DFT (LDA) predicts that Hf$_{0.5}$Zr$_{0.5}$O$_2$ (polar orthorhombic Pca2₁) doped with Ba on 6.25% of the cation sublattice and charge-balanced by vacancies on 3.12% of O sites (biaxially strained (-2%) (111) film, single Hf$_{15}$Zr$_{15}$Ba$_2$O$_{62}$ SQS, coherent polarization reversal, O-crossing path through Pbcm (cation planes traversed)) (remark: not checked against measurements) has a transition-state energy for polarization switching, relative to the initial polar state of 108.2 meV per formula unit, an energy offset of the reversed-polarization state from the starting state, without dopant migration of -5.8 meV per formula unit and a spontaneous polarisation along c, taken as half the switched charge of 57.4 μC/cm². DFT-PBEsol predicts that ZnO (wurtzite), Ca content 8.33% of cation sites ((0001) film, equibiaxial strain +3%, one SQS realization (Zn$_{44}$Ca$_4$O$_{48}$), lowest unconstrained path found for polarization switching in 48 f.u.) (remark: not checked against measurements) has a transition-state energy for polarization switching, relative to the initial polar state of 38.0 meV per formula unit. DFT (r2SCAN) gives polar orthorhombic (Pca21) ZrO2 with Sc on 6.25% of the cation sites, compensating vacancies on 1.56% of the O sites and uncompensated vacancies on 3.12% of the O sites (stress-free, one quasi-random Zr30Sc2O61 cell, uniform polarization reversal through the tetragonal structure) (remark: not checked against measurements; probably an upper bound) a transition-state energy for polarization switching, relative to the initial polar state of 30.7 meV per formula unit. r2SCAN+rVV10 predicts that wurtzite GaN with Lu on 33.3% of the cation sites ((0001) film at 0% biaxial strain, one quasi-random Ga32Lu16N48 cell, uniform polarization reversal through the layered hexagonal structure) (remark: not checked against measurements) has a transition-state energy for polarization switching, relative to the initial polar state of 342.3 meV per formula unit, an energy offset of the reversed-polarization state from the starting state, without dopant migration of 1.5 meV per formula unit and a spontaneous polarisation along c, taken as half the switched charge of 111.5 μC/cm². DFT (r2SCAN) predicts that indium- and yttrium-codoped wurtzite AlN, with 4.17% and 4.17% of cation sites occupied, respectively (stress-free, single Al$_{44}$In$_2$Y$_2$N$_{48}$ special quasirandom structure, collective polarization reversal through the hexagonal-BN-like intermediate) (remark: not checked against measurements) has a transition-state energy for polarization switching, relative to the initial polar state of 249.5 meV per formula unit, an energy offset of the reversed-polarization state from the starting state, without dopant migration of 2.4 meV per formula unit and a spontaneous polarisation along c, taken as half the switched charge of 129.6 μC/cm². r2SCAN+rVV10 gives polar Pca2₁ Hf$_{0.5}$Zr$_{0.5}$O$_2$ with cation-site fractions of 6.25% Y and 6.25% Ta ((001) thin film, in-plane biaxial strain 0%, one Hf$_{14}$Zr$_{14}$Y$_2$Ta$_2$O$_{64}$ quasirandom supercell, homogeneous ferroelectric switching along the polar/spacer layer-exchange path) (remark: not checked against measurements) a transition-state energy for polarization switching, relative to the initial polar state of 52.9 meV per formula unit, an energy offset of the reversed-polarization state from the starting state, without dopant migration of -2.5 meV per formula unit and a spontaneous polarisation along c, taken as half the switched charge of 53.1 μC/cm². r2SCAN+rVV10 gives wurtzite Al$_{0.75}$Sc$_{0.25}$N co-doped with 4.17% C and 4.17% O on the anion sublattice (stress-free, single Al$_{36}$Sc$_{12}$C$_2$N$_{44}$O$_2$ special quasirandom structure, collective polarization reversal through the hexagonal-BN-like intermediate) (remark: not checked against measurements) a transition-state energy for polarization switching, relative to the initial polar state of 114.1 meV per formula unit, an energy offset of the reversed-polarization state from the starting state, without dopant migration of 4.0 meV per formula unit and a spontaneous polarisation along c, taken as half the switched charge of 109.8 μC/cm². DFT (r2SCAN) predicts that ZrO$_2$ (polar orthorhombic Pca2₁) doped with Tm on 6.25% of the cation sublattice and charge-balanced by vacancies on 1.56% of O sites (stress-free, one Zr$_{30}$Tm$_2$O$_{63}$ SQS, most favourable unconstrained ferroelectric reversal path identified in a cell of 32 f.u.) (remark: not checked against measurements) has a transition-state energy for polarization switching, relative to the initial polar state of 27.3 meV per formula unit. DFT-PBEsol gives polar Pca2₁ ZrO$_2$ with cation-site fractions of 3.12% Sr and 6.25% Nb (σ = 0, one Zr$_{29}$Nb$_2$SrO$_{64}$ SQS supercell, coherent polarization reversal with polar/spacer layer exchange) (remark: not checked against measurements) a transition-state energy for polarization switching, relative to the initial polar state of 33.9 meV per formula unit, an energy offset of the reversed-polarization state from the starting state, without dopant migration of -0.5 meV per formula unit and a spontaneous polarisation along c, taken as half the switched charge of 54.3 μC/cm². DFT (LDA) gives HfO$_2$ (polar orthorhombic Pca2₁) doped with La on 6.25% of the cation sublattice and charge-balanced by vacancies on 1.56% of O sites (biaxially strained (+3%) (111) film, single Hf$_{30}$La$_2$O$_{63}$ SQS, coherent polarization reversal, O-crossing path through Pbcm (cation planes traversed)) (remark: not checked against measurements) a transition-state energy for polarization switching, relative to the initial polar state of 163.5 meV per formula unit, an energy offset of the reversed-polarization state from the starting state, without dopant migration of -3.2 meV per formula unit and a spontaneous polarisation along c, taken as half the switched charge of 72.6 μC/cm². DFT (r2SCAN) gives wurtzite AlN with Ca on 16.7% of the cation sites and Zr on 16.7% of the cation sites ((0001) film at +2% biaxial strain, one quasi-random Al32Ca8Zr8N48 cell, lowest unconstrained path found for polarization reversal in 48 formula units) (remark: not checked against measurements) a transition-state energy for polarization switching, relative to the initial polar state of 37.6 meV per formula unit. r2SCAN+rVV10 predicts that ZrO$_2$ in the polar orthorhombic Pca2_1 structure with N substituted on 1.56% and F on 1.56% of the anion sites (uniform P → −P switching, polar ↔ spacer layer conversion, unstressed Zr$_{32}$O$_{62}$NF cell) (remark: not checked against measurements) has a transition-state energy for polarization switching, relative to the initial polar state of 54.5 meV per formula unit, an energy offset of the reversed-polarization state from the starting state, without dopant migration of 25.6 meV per formula unit and a spontaneous polarisation along c, taken as half the switched charge of 52.6 μC/cm². HSE06 on r2SCAN+rVV10 geometries predicts that polar Pca2₁ ZrO$_2$ with cation-site fractions of 3.12% Mg and 6.25% Ta (zero stress, one Zr$_{29}$Ta$_2$MgO$_{64}$ SQS supercell, coherent switching, oxygen moving across the cation planes, Pbcm pathway) (remark: not checked against measurements) has a transition-state energy for polarization switching, relative to the initial polar state of 161.2 meV per formula unit. r2SCAN+rVV10 gives indium- and gadolinium-codoped wurtzite AlN, with 8.33% and 8.33% of cation sites occupied, respectively (stress-free, one Al$_{40}$In$_4$Gd$_4$N$_{48}$ SQS, most favourable unconstrained ferroelectric reversal path identified in a cell of 48 f.u.) (remark: not checked against measurements) a transition-state energy for polarization switching, relative to the initial polar state of 82.8 meV per formula unit. DFT (r2SCAN) gives HfO$_2$ (polar orthorhombic Pca2₁) doped with Y on 6.25% of the cation sublattice and charge-balanced by vacancies on 1.56% of O sites (biaxially strained (-2%) (001) film, single Hf$_{30}$Y$_2$O$_{63}$ SQS, coherent polarization reversal, O-crossing path through Pbcm (cation planes traversed)) (remark: not checked against measurements) a transition-state energy for polarization switching, relative to the initial polar state of 156.2 meV per formula unit, an energy offset of the reversed-polarization state from the starting state, without dopant migration of 2.7 meV per formula unit and a spontaneous polarisation along c, taken as half the switched charge of 67.5 μC/cm². DFT-PBEsol gives HfO$_2$ (polar orthorhombic Pca2₁) doped with Eu on 12.5% of the cation sublattice and charge-balanced by vacancies on 3.12% of O sites (σ = 0, one Hf$_{28}$Eu$_4$O$_{62}$ SQS supercell, coherent polarization reversal with polar/spacer layer exchange) (remark: not checked against measurements) a transition-state energy for polarization switching, relative to the initial polar state of 47.9 meV per formula unit, an energy offset of the reversed-polarization state from the starting state, without dopant migration of 45.0 meV per formula unit and a spontaneous polarisation along c, taken as half the switched charge of 42.1 μC/cm².